amorphous InGaZnO4 (cooled at 270 K/ps), Ga atom (bonded to 4 O at 1.84 to 1.92 Å), defect-free, quenched sample 5
functional: r²SCAN
remark: such values missed their lab check; a learned potential made the glass
gallium-71 quadrupolar coupling C_Q: 23.7 MHz
electric field gradient asymmetry parameter: 0.69